{"compound": "HfTi3Si2C6", "space_group": "P3m1", "method": "PET-OMat-S (machine-learned potential)", "remark": "without LO-TO splitting", "highest zone-center phonon frequency [cm⁻¹]": 760}
{"compound": "ZnTiF6", "space_group": "Fm-3m", "method": "r2SCAN", "remark": "without LO-TO splitting", "highest zone-center phonon frequency [cm⁻¹]": 682}
{"compound": "KNa2CaH5", "space_group": "Immm", "method": "r2SCAN", "remark": "without LO-TO splitting", "highest zone-center phonon frequency [cm⁻¹]": 1455}
{"compound": "Zn7S6Se", "space_group": "R3m", "method": "Stillinger-Weber (force field)", "remark": "without LO-TO splitting", "highest zone-center phonon frequency [cm⁻¹]": 469}